Simulation summary

crystal & functional & remark & dissociation energy at 0 K [eV] \\
\hline
gas-phase dissociation GaBr3(SMe2)⁺ → GaBr2(SMe2) + Br⁺ & ωB97M-V//ωB97X-D3(BJ) & not checked against measurements & 6.07 \\